| compound | space group | functional | mean density of states in a window of roughly ±0.4 eV centred on EF [states/eV per atom] |
|---|---|---|---|
| Y3NiAl3 | P-1 | TASK | 0.668 |